DFT results

| Crystal | Space group | System | Functional | Remark | Lower limit of the stable charge-state range [e] |
|---|---|---|---|---|---|
| wurtzite GaN | P63mc | Cd on Ga's site next to P on N's site | HSE06 | Cd_Ga–P_N can rearrange into a lower defect; shallow levels aren't counted | -1 |
| α-Al2O3 | R-3c | Ge on Al's site next to Hf on Al's site | HSE06 | some electrons of Ge_Al–Hf_Al(-4) may be the host's own; Ge_Al–Hf_Al(-4) may not be converged; the host may rearrange around Ge_Al–Hf_Al(-4); shallow levels aren't counted | -4 |